PbGeSi₃ [No. 160] was studied in PET-MAD-S 1.6 (machine-learned potential), where its volume equals 24.5 Å³/atom.
W2SiGe [P2/m] (on the lattice of Ti2SiGe) was studied in DFT-PBEsol, where its density of states within about 0.2 eV of the Fermi level equals 0.807 states/eV per atom and its mean Fermi velocity equals 4.521 10⁵ m/s.